r2SCAN+rVV10 run on surface-fluorinated monoclinic HfO2(-111) (F coverage: 18.3 atoms/nm²), reaction HfH3* + F* → Hf vacancy + HfH3F(g) at a top Hf atom (originally bonded to 6 F; already out on the surface, 6.3 Å from its lattice site), for a reconstructed variant of the surface, lateral cell area 1.31 nm² (remark: not checked against measurements; includes a rearrangement of the surface; the surface has many rebuilt forms, and lower ones may exist; the surface is metastable, as it has a lower form) finished: ΔE_des of the etch product = 3.55 eV